Calculated properties

With scalar-relativistic r2SCAN, we obtain for a neutral Nb atom interacting with a neutral Cs atom in vacuum (interaction energy as a fraction of the bare internuclear repulsion, lowest state identified) (remark: not checked against measurements) a screening function of the repulsive pair potential at 0.8 Å of 0.0159, a screening function of the repulsive pair potential at 0.9 Å of 0.0115, a screening function of the repulsive pair potential at 1 Å of 0.00853, a screening function of the repulsive pair potential at 1.1 Å of 0.00634, a screening function of the repulsive pair potential at 1.2 Å of 0.00471 and a screening function of the repulsive pair potential at 1.3 Å of 0.00350.
Calculations on a-Ga-Zn-O (Ga:Zn = 1:1) containing an O_i defect (site hosting a peroxide anion at net defect charge 0, cation–O distances 1.88 Å (Ga) and 1.99 Å (Zn) for one atom, 1.98 and 1.98 Å (both Zn) for the other) with r²SCAN (remark: a learned potential made the glass; not checked against measurements, and a related check on crystals missed; the RPA puts such levels lower in energy; one site in one model) yield a (2-/0) CTL below the CBM of 0.78 eV.
With r²SCAN, we obtain for tungsten disilicide (I4/mmm) (C11b phase, under uniaxial compressive stress along [100]) a strain energy at 0.8% compressive strain of 1.1 meV per atom, a strain energy at 2% compressive strain of 7.2 meV per atom, a strain energy at 4% compressive strain of 29.4 meV per atom, a strain energy at 6% compressive strain of 67.6 meV per atom, a strain energy at 8% compressive strain of 122.2 meV per atom and a strain energy at 10% compressive strain of 192.9 meV per atom.
Calculations on the reaction TaO2(OH)(g) + e⁻ → TaO2(g) + OH⁺(g) + 2e⁻ with B2GP-PLYP-D3(BJ)//ωB97X-D3(BJ) (remark: not checked against measurements) yield a thermochemical onset at 0 K of 17.83 eV.
Calculations on the reaction Me-amd* + O* → CH3NC(CH3)NCH2* + OH* on Ir(111) (Me-amd: N,N'-dimethylacetamidinate) with rev-vdW-DF2 yield a C-H bond length in the transition state (breaking bond) of 1.53 angstrom, a TS H···O distance (bond formation) of 1.10 angstrom, a ν‡ (magnitude of the imaginary frequency, fixed slab) of 656 1/cm, a net adsorbate charge at the transition state from Bader analysis of -0.66 e and an E_ZPE(TS) − E_ZPE(IS) of -0.14 eV.
With harmonic transition-state theory on RPBE//rev-vdW-DF2, we obtain for the reaction Sc(Me-amd)3* → Sc(CH3NC(CH3)NCH2)(Me-amd)2* + H* on Al/Sc-terminated Al3Sc(111) (Me-amd: N,N'-dimethylacetamidinate) (remark: the reactant is unbound in this method, so this means little) a lg(k_fwd/s⁻¹) at 200 °C of 2.7, a lg(k_fwd/s⁻¹) at 300 °C of 4.5 and a lg(k_fwd/s⁻¹) at 400 °C of 5.8.
With HSE, we obtain for Li_Zr in baddeleyite (zirconia) (total magnetization (μB): 1 for q = 0, 0 for q = -1) a mass-weighted structural difference ΔQ = (Σ mi ΔR_i²)^½ between charge states 0 and -1 of 2.99 amu^½ Å and a ΔR_max between charge states 0 and -1 of 0.30 angstrom.
With HSE, we obtain for a Zn atom (bonded to 5 O at 1.98 to 2.30 Å; 2.7 Å from the defect's centre; 0.2 Å into the amorphous InGaZnO4 from the interface) at an O vacancy with added F (charge +1; 2.1 Å into the amorphous SiO2 from the interface) in a stack of amorphous SiO2 on an amorphous InGaZnO4 substrate (remark: one small model of the interface; includes a wider rearrangement of the stack; atoms move off their sites) a q_IAO(Zn) in the ground state of 1.56 e.
Calculations on the gas-phase dissociative ionization e⁻ + MnO(OH) → Mn(OH) + O⁺ + 2 e⁻ with PBE0-D3(BJ)//ωB97X-D3(BJ) (remark: not checked against measurements) yield a thermochemical onset at 0 K of 17.91 eV.
Calculations on the reaction O-H* + InMe3 → O-InMe2* + CH4 (first ligand exchange) on hydroxylated MgO(111), with 13.1 bridging OH per nm² (cell area 0.91 nm²) with RPBE//r2SCAN+rVV10 (remark: not checked against measurements) yield an initial-state adsorption energy ΔE_ads (negative if energetically favourable) of 0.07 eV, an energy of reaction ΔEr (reactants and products both separated) of -0.59 eV, a pre-desorption reaction energy E_rxn (vs. separated reactants) of -0.42 eV and an E_des of the gas-phase product of -0.17 eV.
With transition-state theory on rev-vdW-DF2//r2SCAN+rVV10, we obtain for the reaction O-Hf(NEt2)3* + H2S → O-Hf(NEt2)2(SH)* + HNEt2 (co-reactant's ligand exchange; following O-H* + Hf(NEt2)4 → O-Hf(NEt2)3* + HNEt2; the grafted Hf is bonded to one O and one OH of the surface) on α-cristobalite SiO2(101) with 4.9 single Si-OH groups per nm² (1.63 nm² supercell) (remark: r2SCAN+rVV10 missed its lab check on barriers; a higher saddle may lie on the way; a lower path may exist) a log10 k (s⁻¹) for barrier crossing from the adsorbed state, 300 °C of 5.8 and a log10 k (s⁻¹) for barrier crossing from the adsorbed state, 400 °C of 6.9.
With optB88-vdW on rev-vdW-DF2 geometries, we obtain for an ordered monolayer of the silanetriol C4H12O3Si (O-H* + R-Si(OH)3 → O-Si(OH)2R* + H2O, R = butyl) on (0001)-oriented β-Si3N4 functionalized with OH (6.0 nm⁻²) and NH (6.0 nm⁻²) (2-molecule cell, 4 molecules/nm²) (remark: not checked against measurements; the silanes aren't cross-linked) a ΔE_rxn per molecule (vs uncoated surface + gas, negative if favourable) of -0.97 eV.
Calculations on a neutral Xe atom interacting with a neutral Tl atom in vacuum (pair energy minus the sum of the isolated-atom energies, lowest state found) with scalar-relativistic LDA (remark: not checked against measurements) yield a V(r = 0.4 Å) of 9205.7 eV, a V(r = 0.45 Å) of 6466.0 eV, a V(r = 0.5 Å) of 4701.2 eV, a V(r = 0.6 Å) of 2638.0 eV, a V(r = 0.7 Å) of 1535.4 eV and a V(r = 0.8 Å) of 938.6 eV.
Calculations on C2H6 on monoclinic HfO2(001) after fluorination to 7.6 bridging F per square nanometre (intact molecule, surface coverage 0.95 nm^-2) with RPBE-D3//r2SCAN+rVV10 (remark: not checked against measurements; one of several forms of this termination; the surface is metastable, as it has a lower form) yield an energy of adsorption, negative when adsorption is favorable of -0.29 eV.
With scalar-relativistic CCSD(T), we obtain for an isolated pair of neutral Cu and Rh atoms (lowest electronic state found, relative to the separate atoms) (remark: not checked against measurements) a V(r = 0.8 Å) of 335.5 eV, a V(r = 0.9 Å) of 204.0 eV, a V(r = 1 Å) of 126.1 eV, a V(r = 1.1 Å) of 77.98 eV, a V(r = 1.2 Å) of 48.01 eV and a V(r = 1.3 Å) of 29.36 eV.
Calculations on an intermediate in the gas-phase oxidative addition of H2 to Ru(CH2CHCHCH2)(CO)2 to give RuH2(CH2CHCHCH2)(CO)2 (singlet state, old and new bonds both present) with PW6B95-D3(BJ)//ωB97X-D3(BJ) (remark: not checked against measurements) yield an enthalpy relative to the separated reactants at 298 K of -62.0 kJ/mol.
Calculations on Mo(NH3)F3* → Mo(NH2)(HF)F2* on the Mo/N-terminated β-Mo2N(001) surface with RPBE//rev-vdW-DF2 (remark: this method puts whole depositions too far uphill) yield a reaction energy relative to isolated adsorbed species, without coadsorbate interactions of 0.97 eV.
Calculations on the gas-phase dissociation AsH2(OSiMe3) → AsH(OSiMe3) + H with ωB97M-V//ωB97X-D3(BJ) (remark: not checked against measurements) yield a BDE(0 K) of 2.90 eV.
With scalar-relativistic LDA, we obtain for a neutral N atom interacting with a neutral Co atom in vacuum (pair energy minus the sum of the isolated-atom energies, lowest state found) (remark: not checked against measurements) a V(r = 0.4 Å) of 759.0 eV, a V(r = 0.45 Å) of 542.1 eV, a V(r = 0.5 Å) of 382.2 eV, a V(r = 0.6 Å) of 190.6 eV, a V(r = 0.7 Å) of 97.97 eV and a V(r = 0.8 Å) of 51.49 eV.
Calculations on an ordered monolayer of the alkyne C20H38 (Si-H* + R-C≡CH → Si-CH=CHR*, R = octadecyl) on Si(111), with one H on each top Si atom (3.91 molecules per nm², 2 per cell) with optB88-vdW on rev-vdW-DF2 geometries (remark: this kind of calculation missed its lab check; such changes were mostly too negative) yield a vacuum level shift ΔE_vac on coating, excluding band bending of -0.98 eV.
With ωB97X-D3(BJ), we obtain for gaseous SnCl4(PMe3)⁻ (doublet, anion of: tetrachloro(trimethylphosphine)tin) a Hirshfeld spin density on the trimethylphosphine ligand of 0.01.
With r2SCAN with HSE06 band edges, we obtain for La_Ta in tantalum(V) nitride (Cmcm) (Wyckoff position 8f, coordinated by 6 N at 2.09 Å on average, μ_La − μ_La(element) = -2.82 eV and μ_Ta − μ_Ta(element) = -1.68 eV) (remark: not checked against measurements) a formation energy for EF in the middle of the band gap of 3.93 eV.
With HSE06//r2SCAN+rVV10, we obtain for the reaction HF(g) → F(surface) + 1/2 H2(g) on initially bare diamond(100), with symmetric dimers (2×1), after adsorbing 2.0 F per nm² (1.01 nm² cell) (remark: r2SCAN+rVV10 missed its lab check on metals; r2SCAN+rVV10's magnetism here may be an artefact) a ΔEr averaged over coverage from 0 to this value of -1.02 eV.
With transition-state theory on r2SCAN+rVV10, we obtain for the reaction Si-C + H2 → Si-H + H-C of one molecule with one Si-C bond in amorphous silicon oxycarbide with 9% C and no H (modelled as Si42C10O64) (at one 1.92 Å bond picked as typical, with the attacked Si bonded to 2 O and 2 C, and the leaving C to 4 Si at angles of 100°, 110° and 113° to the bond) (remark: not checked against measurements; the glass is a bond-switching model; other bonds change too; may be several orders of magnitude too high; no tunnelling or back reaction) a log₁₀ of the elementary-step rate constant in s⁻¹ once the molecule has reached the bond, at 25 °C of -12.5 and a log10 of the number of reactions per bond per second at 25 °C when equilibrated with the gas at 1 bar of -46.0.
With HSE06 on r2SCAN geometries, we obtain for a Ga atom (neighbours O at 1.81, 1.83, 1.86 and 1.94 Å; nearest metal In at 2.98 Å; 5.4 Å from the defect) at an O vacancy holding one H (charge 0; as H on metal; the missing O was bonded to 3 In; nearest metals In at 2.0 Å, In at 2.2 Å, In at 2.4 Å, Zn at 3.4 Å and Zn at 3.5 Å) in amorphous In-Ga-Zn oxide (In:Ga:Zn = 3:1:2) (remark: a learned potential made the glass; it may ionize in a larger cell; this form is never the stable one in HSE06) a s-like net spin within the atom's PAW radius of 0.006 electrons, an atomic p spin population (PAW sphere) of 0.004 electrons and a l = 2 spin population in the atom's PAW augmentation sphere of 0.001 electrons.
Calculations on ZrO2 in the tetragonal P42/nmc structure with Sc replacing 6.25% of the cations, charge-balanced by vacancies on 1.56% of the O sites (Zr30Sc2O63 SQS supercell, one configuration, matched to the polar phase's (111) plane at +3% biaxial strain, own lowest-energy orientation) with HSE06 on r2SCAN+rVV10 geometries (remark: not checked against measurements; the polar phase is strongly distorted; the tetragonal cell is distorted, and is tetragonal only on average) yield a HOMO energy relative to the polar Pca2_1 film, anion-aligned of -0.03 eV and a CBM relative to the polar Pca21 film's CBM, anion-aligned of 0.23 eV.
With harmonic transition-state theory on RPBE//rev-vdW-DF2, we obtain for the reaction cyclo[C(CHCH3)CHCHCHCH]* → cyclo[C(CCH3)CHCHCHCH]* + H* on Al/Ni-terminated NiAl(110) a log10 of the site-normalized backward rate constant in s⁻¹ at unit coverages, 300 °C of 7.7 and a common logarithm of the reaction probability per molecule striking the surface from the gas at 300 °C of -17.1.
Calculations on Cr_i in rutile (titanium dioxide) with HSE (remark: a lower state may be missing; this method missed its lab check on levels) yield a zero-phonon line energy E_ZPL for capture of an electron by the defect with charge +4 of 2.18 eV, a dFC (electron capture, initial charge state +4) of 0.83 eV, a mean phonon energy ħω for electron capture at q = +4 of 82 meV, a lower bound on the Huang–Rhys factor S for electron capture in charge state +4 of 10.1, a classical NMP barrier (e⁻ capture, initial charge state +4) of 0.55 eV and an emission maximum assuming radiative electron capture by a center of charge +4 of 1.35 eV.
With GGA-PBEsol, we obtain for a nearest-neighbor C_O–V_O pair in zincite (zinc oxide) (in the lowest-energy configuration along its migration path) (remark: a rival form or path lies close; not checked against measurements) an Ω_rel at q = 0 of 4.7 Å^3.
Calculations on the reaction Ru(C2H5)Cp(CO)2* → Ru(C2H5)(CO)2* + (Cp)* on Ru(0001) with optB88-vdW//rev-vdW-DF2 (remark: this method puts whole depositions too far uphill) yield a reaction energy relative to isolated adsorbed species, without coadsorbate interactions of -1.25 eV.
With ωB97M-V/SMD//B3LYP-D4, we obtain for the first intermediate in the aqueous cleavage of the Si-O bond of SiF3-OSiF3 (a cluster model of SiO2) by water (3 further explicit waters, in pure water, associative path; at this point: adduct) a Si-O Wiberg bond order (bond to the leaving group) of 0.62, an IAO atomic charge at the Si centre of 2.05 e and an IAO atomic charge on the departing O atom of -1.02 e.
Calculations on gaseous InMe2(iBu) (name: isobutyldimethylindium) with binary-encounter-Bethe (BEB) theory on Hartree-Fock orbitals with an ωB97M-V threshold (remark: not checked against measurements) yield an ionization rate constant Kiz for Maxwellian electrons at Te = 2 eV of 5.7e-16 m³/s, an ionization rate constant Kiz for Maxwellian electrons at Te = 3 eV of 4.3e-15 m³/s, an ionization rate constant Kiz for Maxwellian electrons at Te = 5 eV of 2.7e-14 m³/s and an ionization rate constant Kiz for Maxwellian electrons at Te = 10 eV of 1.4e-13 m³/s.